Calculated properties

Compound & Functional & Zr-Cl distance in the transition state (breaking bond) [Å] & Magnitude of the transition state's imaginary frequency (rigid slab) [cm-1] & Net Bader charge on the adsorbate in the transition state [e] & Zero-point correction to the forward barrier [eV] \\
\hline
ZrCl$_{4}$* → ZrCl$_{3}$* + Cl* step on Al-terminated D0₂₃-ZrAl$_{3}$(110) & rev-vdW-DF2 & 5.70 & 42 & -1.68 & -0.02 \\